First-principles data

Compound  System  Functional  Remark  Emission bandwidth at 0 K for electron capture by a center of charge +2 [eV]
baddeleyite-type hafnium oxide  $\mathrm{Co_{i}}$ defect, net spin 1 μB at charge +2 and 2 μB at charge +1  DD-r²SCAN  a lower electronic state was found; such values missed their lab check  0.63